Computed values

r2SCAN+rVV10 gives an isolated slab with 2 metal-atom layers built from bulk ferroelectric Pca21 Hf0.5Zr0.5O2 in the (111) orientation (polar axis c, Hf and Zr in alternate planes, 1×2 cell, with 1 × (O²⁻ added on the positive face and O²⁻ taken off on the negative face) per 91 Å² cell) (remark: not checked against measurements; it may have no barrier to the lower form; only metastable) an effective CN in cation plane 1, counted from the surface toward which the polarization points of 5.5 and an effective CN in cation plane 2, counted from the surface toward which the polarization points of 5.4. r2SCAN+rVV10 gives a free-standing (001) film of 12 cation layers cut from polar orthorhombic (Pca21) ZrO2 (polar axis c, with 1 × (OH⁻ added on the positive face and H⁺ added on the negative face) per 27 Å² cell) (remark: not checked against measurements) an effective CN in cation plane 1, counted from the surface toward which the polarization points of 5.5, an effective CN in cation plane 2, counted from the surface toward which the polarization points of 6.8, an effective CN in cation plane 3, counted from the surface toward which the polarization points of 6.8, an effective CN in cation plane 4, counted from the surface toward which the polarization points of 6.8, an effective CN in cation plane 5, counted from the surface toward which the polarization points of 6.8 and an effective CN in cation plane 6, counted from the surface toward which the polarization points of 6.8. r2SCAN+rVV10 predicts that a slab model of the cubic HfO2 (111) surface (Fm-3m, free-standing, 8 cation layers) (bare, held to its symmetry) (remark: not checked against measurements; keeps its phase only while its symmetry is held) has an effective coordination number in cation layer 1 from the surface, averaged over both faces of 7.0, an effective coordination number in cation layer 2 from the surface, averaged over both faces of 8.0, an effective coordination number in cation layer 3 from the surface, averaged over both faces of 8.0 and an effective coordination number in cation layer 4 from the surface, averaged over both faces of 8.0.